HSE06 hybrid DFT gives defect complex of an oxygen vacancy and an added hydrogen atom near the a-SiO2/a-InGaZnO4 heterointerface (within non-crystalline SiO2, 0.1 Å from interface no. 2) (remark: one site in one model; this method missed its lab check) a Fermi contact coupling of 115In at the atom carrying the most spin, charge state -2 of 8063.9 MHz.

r²SCAN-D4/SMD//B3LYP-D4 gives NH3-mediated Ge–Si bond hydrolysis in GeH(SiH3)(OH)–SiH3 (SiGe cluster model) in water (explicit solvation by 3 further H2O, 1 mol dm⁻³ etchant, by an associative mechanism) (remark: this method missed its lab check; in ωB97M-V/SMD it lies below a neighboring minimum, so is no barrier from that side) a ΔG‡(TS1) vs. separated reactants (Ge–O formation + H transfer, 25 °C) of 35.8 kJ/mol.

r²SCAN-D4/SMD//B3LYP-D4 gives the aqueous cleavage of the Si-Ge bond of SiH2(GeH3)-GeH3 (a cluster model of SiGe) by OH⁻ (no further explicit waters, etchant at 1 mol/L, an alternative to the lowest path found, direct path with no adduct) (remark: this method missed its lab check; with so few waters the barrier may be far off; ωB97M-V's barriers for Ge and SiGe are far above those from measured etch rates) a ΔG‡ at 25 °C (maximum rise in G from the reactants or any prior minimum) of 29.5 kJ/mol.

ωB97X-D3(BJ) predicts that the transition state of the gas-phase oxidative addition Cu(hfac) + CH3CH2I → Cu(C2H5)(hfac)I (singlet path; hfac: hexafluoroacetylacetonate) has an imaginary frequency ν‡ (absolute value) of 159 1/cm and a q_Hirshfeld (first reactant fragment) of -0.06 e.